Mg3Hf2TiN6 (space group C2/m)
functional: hybrid DFT (HSE06)
a-axis length: 13.58 Å
cell parameter along the b axis: 3.125 Å
lattice constant c: 6.221 Å
mass per unit volume: 7.249 g cm⁻³
average nearest-neighbour interatomic distance: 2.152 Å
angle β between the conventional lattice vectors a and c: 102.9 deg

stannite-type HgCu2SiTe4, Si-site Zn (ZnSi), 1 in every 4 substituted
functional: DFT (r2SCAN)
a-axis length: 6.118 Å
lattice constant c: 11.99 Å
mean dopant-site bond length (CN = 4): 2.609 Å
relative change in volume per atom: 0.100 %

monoclinic gallium monotelluride, Te-site In (InTe) (site 3 of 3), 1 in every 18 substituted
functional: r2SCAN+D3(BJ)
a-axis length: 17.38 Å
cell parameter along the b axis: 4.149 Å
lattice constant c: 10.36 Å
mean dopant-site bond length (CN = 3): 2.688 Å
relative change in volume per atom: -1.949 %

ZnCu6 (space group R-3)
functional: DFT (r2SCAN)
a-axis length: 6.742 Å
lattice constant c: 6.243 Å
mass per unit volume: 9.053 g cm⁻³
average nearest-neighbour interatomic distance: 2.534 Å
minimum atomic pair distance r_min: 2.531 Å